Calculated properties

[r²SCAN + Landauer transport] Ru at the Σ27 (115)[1-10] symmetric tilt grain boundary in fcc Cu, substituting for Cu, 1.0 solute atoms per nm² (remark: this method missed its lab check on pure metals' clean boundaries; may depend on the cell's size; may not be converged; the boundary changed form in its last relaxation): excess specific resistance relative to the clean boundary = 0.146 fΩ m², Sharvin-corrected specific resistance = 0.268 fΩ m², average electron reflection coefficient = 23.2 %, conductance per area from the Landauer formula = 0.8669 ×10¹⁵ S/m²
[r²SCAN+rVV10] initially clean anatase TiO₂(001) after adsorption of 1.6 HCl/nm², 1.28 nm² cell (remark: a rebuilt layer, which a real surface needn't reach; from a provisional projection; the starting surface has a lower form): ⟨ICOHP⟩ of H–O bonds, added H bound to 1 O = -9.24 eV, mean ICOBI per H–O bond, added H with 1 O neighbours = 0.70
[HSE06 on r²SCAN geometries] amorphous In-Zn oxide (In:Zn = 1:1), H that isn't a hydroxyl's at an O vacancy holding one H (charge 0; with one electron trapped on metals) (remark: not checked against measurements; a learned potential made the glass; such forms are almost never the stable ones; some sites may ionize in a larger cell; some sites have a separate and much higher structure than the next lower charge's): ⟨a_iso(¹H)⟩ over 6 sites = 65 MHz, minimum isotropic ¹H hyperfine coupling constant over 6 sites = 16 MHz, highest ¹H isotropic hyperfine coupling A_iso among 6 sites = 229 MHz, 1σ dispersion in the isotropic part of the ¹H hyperfine tensor over 6 sites = 81 MHz
[DD-PBE0 on HSE06 geometries] c-BN, pair made of a magnesium substitutional on boron and a magnesium substitutional on boron, charge -1, spin 1/2, about C2v symmetry, nucleus: N with 4 B at 1.55 to 1.57 Å, 5.15 Å from the atom with the most spin, mean of 2 alike: isotropic ¹⁴N hfcc = 1.45 MHz, ¹⁴N anisotropic hyperfine constant b (A∥ = a + 2b) = 0.82 MHz, ¹⁴N NQCC = -0.27 MHz, ∫(ρ↑ − ρ↓) dV over the atom's Voronoi cell = 0.012 electrons